First-principles data

ωB97M-V//r²SCAN+rVV10 predicts that CF on 2×1-reconstructed Si<sub>0.5</sub>Ge<sub>0.5</sub>(100) with both atoms of each dimer capped by one H (coverage 0.82 per nm², reacted: CHF (with H from the surface, on Ge and Si)) (remark: not checked against measurements; one random arrangement of the alloy) has an adsorption energy of the reacted state relative to the gas-phase molecule (negative if exothermic) of -3.67 eV.

RPBE//rev-vdW-DF2 gives the reaction TaI5(g) + 7/3 [AlCl3]2(g) + 7 H2(g) → Al3Ta(s) + 5/3 AlI3(g) + 14 HCl(g) (remark: this method missed its lab check, putting depositions too far uphill) a ΔE<sub>el</sub> for the reaction of 13.07 eV, a reaction free energy at 200 °C with each gas at 1 bar of 9.13 eV, a reaction free energy at 300 °C with each gas at 1 bar of 8.33 eV and a reaction free energy at 400 °C with each gas at 1 bar of 7.55 eV.

rev-vdW-DF2 gives RhO(hfac)* → RhO* + hfac* on the Rh(111) surface (hfac: hexafluoroacetylacetonate) (remark: this method puts whole depositions too far uphill) an energy of reaction with all species adsorbed separately of 0.58 eV.

ωB97M-V/SMD//B3LYP-D4 gives Si–O bond cleavage in SiH<sub>2</sub>(OH)–OSiH<sub>3</sub> (HSQ cluster model) by H<sub>3</sub>PO<sub>4</sub> in aqueous solution (1 M etchant, 3 more waters treated explicitly, associative channel) (remark: this method missed its lab check) a Gibbs free energy barrier at 25 °C (largest rise from the reactants or any preceding minimum) of 63.6 kJ/mol, a log10 of the reaction rate per bond in 1/s from the Eyring equation at 25 °C with 1 M etchant of 1.6 and a log_10 of the second-order transition-state theory rate constant per bond in M⁻¹ s⁻¹ (25 °C, dilute limit) of 1.6.